{"compound": "La₄Te₃SeS₂", "space_group": "Pm", "method": "LDA", "remark": "doubtful: it includes the strain energy of another functional's geometry", "energy of mixing ΔE_mix (reference states: La₂Te₂S and La₂Se₂S, both in space group R3̄m) [meV per atom]": 2.477}
{"compound": "La₂TeSeS", "space_group": "P2/m", "method": "SCAN+rVV10", "energy of mixing ΔE_mix (reference states: La₂Te₂S and La₂Se₂S, both in space group R3̄m) [meV per atom]": 1.767}